Simulation summary

Formula, Symmetry, System, Method, Result
Mg2Zn3STe4, R3m, "(11-20) surface, 8.6 Å film", r2SCAN, nearest-neighbor distance averaged over all atoms 2.543 Å; geometric slab thickness excluding atomic radii 7.349 Å; minimum distance between any two atoms 2.364 Å
Cd₄HgSeTe₄, Cm, "neutral Hg on the Cd site (Hg_Cd) (next to 4 Te), 30-atom cell, from the pure elements", MACE-MPA-0 (machine-learned potential), E_form 0.61 eV